Calculated properties

[WC] Ge13C3 in R3m, #160: electronic density of states near the Fermi level (within about 0.4 eV) = 0.079 states/eV per atom
[SOGGA] pentaniobium trisilicide in I4/mcm, #140, -2.4% (110) biaxial strain: electronic density of states near the Fermi level (within about 0.4 eV) = 0.426 states/eV per atom